compound  case  theory  remark  binding energy versus interstitial F 5.4 Å into amorphous In<sub>3</sub>GaZn<sub>2</sub>O<sub>8</sub>, positive if bound, p-type limit with E<sub>F</sub> at the a-In<sub>3</sub>GaZn<sub>2</sub>O<sub>8</sub> VBM [eV]
V_O–F complex near the a-HfO<sub>2</sub>/a-In<sub>3</sub>GaZn<sub>2</sub>O<sub>8</sub> interface  6.4 Å into the a-In<sub>3</sub>GaZn<sub>2</sub>O<sub>8</sub> from interface 1  r²SCAN  one site in one model; a lower structure may be missing; not checked against measurements  1.59